Calculated properties

calcium yttrium hydride (Ca2YH7) (space group Immm, #71) / PBE / formation energy per atom: -0.55 eV atom⁻¹